Calculated properties

According to r2SCAN+rVV10, tetragonal In4As3Te [I-42m] has an atomic volume of 31 Å³ per atom.
According to r2SCAN+rVV10, the (010) monoclinic La2RuN3 surface [C2/c] has a work function of 3.8 eV.
According to DFT (r2SCAN), the (100) surface of MoO3 [I23] has a surface energy γ of 0.3 J/m2.
At the hybrid DFT (HSE06) level, orthorhombic DyAlWO6 [Pna2_1] (temperature: 300) shows a component of the lattice thermal conductivity tensor along c at room temperature (DFT-HSE06, BTE) of 7.88 W/mK.
According to DFT (r2SCAN), tetragonal Be2Si3C4 [P-4m2] has a density ρ of 3.04 g/cm³, a signed distance to the hull of all other phases (positive above) of 136 meV atom⁻¹ and an atomisation energy per atom of 5.94 eV atom⁻¹.
At the PBEsol, with HSE06's band energies level, BN [P63/mmc] (carriers: holes) shows an acoustic scattering fraction of the p-type resistivity ρ_ac/ρ (nearest 5%) of 40 % and a hole DOS effective mass from the HSE06 band structure of 7.29 m0.
At the HSEsol level, trigonal RbLiMg7Te6Se2 [P3m1] shows an atomic volume of 38 Å³ per atom.
At the DFT (r2SCAN) level, hexagonal Hf2CdN [P6_3/mmc] shows a density ρ of 11.97 g/cm³, a signed distance to the hull of all other phases (positive above) of 9 meV atom⁻¹, an atomisation energy per atom of 5.66 eV atom⁻¹ and an electronic DOS g(E_F) of 0.33 per eV per atom.
According to hybrid DFT (HSE06), monoclinic CuNb3O8 [P2_1/c] has a magnetic moment per atom of 0.0 μB per atom.
According to Boltzmann equation in r2SCAN, monoclinic Cs4Hg3Cd3Te6S2 [C2] (temperature: 300) has an average phonon broadening relative to mode frequency at room temperature from the BTE with the r2SCAN functional of 8.90 %.
According to DFT (r2SCAN), rock-salt ScP has a density ρ of 3.35 g/cm³, a signed distance to the hull of all other phases (positive above) of -267 meV atom⁻¹, an atomisation energy per atom of 5.40 eV atom⁻¹ and an electronic DOS g(E_F) of 0.10 per eV per atom. In experiments on it, the density is 3.28 g/cm³ (X-ray) and the cohesive energy is 1062 kJ/mol (heats of formation).
According to DFT (r2SCAN), tetragonal ScZrNb4Cu3 [P4/nmm] has a density ρ of 7.68 g/cm³, a signed distance to the hull of all other phases (positive above) of 20 meV atom⁻¹, an atomisation energy per atom of 5.32 eV atom⁻¹ and an electronic DOS g(E_F) of 0.88 per eV per atom.